DFT results

Task: estimate the PBEsol on HSE06 geometries result for substitutional Au (AuGe) in diamond-cubic germanium (at the measured lattice, charge 0, spin 1/2, about Cs symmetry, nucleus: Ge with 4 Ge at 2.44 to 2.45 Å, 4.0 Å from the atom with the most spin, mean of 2 alike) (remark: sensitive to the k-mesh; the isotropic part lacks core polarization).
Answer: isotropic hyperfine coupling A_iso of the ⁷³Ge nucleus -3.54 MHz and uniaxial part (A∥ − A_iso)/2 of the Ge-73 hyperfine tensor -0.85 MHz

Task: estimate the r²SCAN+rVV10 result for Pd_4 cluster on the clean RuO2(110) surface (lowest form found, unreacted with the surface) (remark: this method missed its lab check; the slab's magnetism may be an artefact; this method wrongly makes the bulk metal magnetic).
Answer: energy per atom relative to the bulk metal 1.13 eV

Task: estimate the RPBE on r²SCAN geometries result for Os diffusing by the vacancy mechanism in molybdenum monocarbide (MoC) [No. 187] (on C's site, paired with a vacancy of C, rich limits set by the pure elements or spontaneous vacancies, ignoring other compounds) (remark: the same calculation in r2SCAN missed its lab check; diffusion in real samples may be far faster).
Answer: activation energy of diffusion with equilibrium vacancies, Mo-rich 3.15 eV and activation energy of diffusion with equilibrium vacancies, C-rich 3.52 eV

Task: estimate the r²SCAN+rVV10 result for a C atom (in C2H4O2; bonded to 2 O and C, and to Si of the surface) of reacted acetic acid (inserted into a surface Si-Si bond) on bare Si(111), with adatoms and rest atoms (2×2) (coverage 0.65 per nm²) (remark: the real surface's full reconstruction is left out; other products may be lower).
Answer: shortest C-O bond distance 1.38 Å, length of the longest carbon–oxygen bond 1.46 Å, bonded C–C distance 1.51 Å, C–Si bond length to the surface 2.00 Å and z − z(top heavy atom of the adsorbate-free surface) 0.8 Å

Task: estimate the r²SCAN+rVV10//rev-vdW-DF2 result for *AlH2(CH3) → *AlH2 + *CH3 on the Al-terminated (100) facet of NiAl (remark: the same calculation in rev-vdW-DF2 missed its lab check; no saddle was found on the path).
Answer: E_a along the proposed path (from the adsorbed reactant) 0.65 eV and highest energy on the proposed pathway, relative to the vapor-phase reactant -2.41 eV

Q: What does r²SCAN give for an O atom (neighbours Zn at 1.87 Å (which has 3 O), Zn at 1.95 Å (3 O), Zn at 1.98 Å (4 O); 3.16 Å from the defect) at an O vacancy with one H 2.0 Å away (charge 0; as H on metal; the missing O was bonded to 4 Zn; the metals nearest to the vacant site are Zn at 1.9 Å, Zn at 1.9 Å, Zn at 2.3 Å, Zn at 2.4 Å and Zn at 3.4 Å) in amorphous indium zinc oxide with an atomic In:Zn ratio of 1:5 (remark: a learned potential made the glass; it may ionize in a larger cell; this form is never the stable one in HSE06)?
A: The integrated s spin density within the atom's PAW sphere is 0.008 electrons and the p-electron spin moment of the atom within its PAW sphere is 0.058 electrons.

Task: estimate the harmonic transition-state theory on rev-vdW-DF2 result for the Mo(N(CH3)2)4* → Mo(N(CH3)2)3* + N(CH3)2* step on Zn-covered Mo(110) (14.3 Zn atoms per nm²) (1.75 nm² cell) (remark: this method missed its lab check on clean surfaces' barriers; DFT didn't follow the whole path; may be too fast, as any rise to the separated fragments isn't counted).
Answer: log10 of the forward rate constant in s⁻¹ at 200 °C -0.8, log10 of the forward rate constant in s⁻¹ at 300 °C 0.9, log10 of the forward rate constant in s⁻¹ at 400 °C 2.1 and log10 of the probability of reaction per surface impingement from the gas at 300 °C -8.8

Q: What does rev-vdW-DF2 give for an ordered monolayer of the carboxylic acid C12H24O3 (R-COOH → RCOO* + H*, R = 11-hydroxyundecyl, H* on a surface anion) on uncoated rutile-phase TiO2(110) (3.49 molecules per nm², 2 per cell) (remark: this kind of calculation missed its lab check; sensitive to the slab's thickness; such changes were mostly too negative)?
A: The coating-induced work function change Δφ from the vacuum level shift under flat-band conditions is -1.02 eV.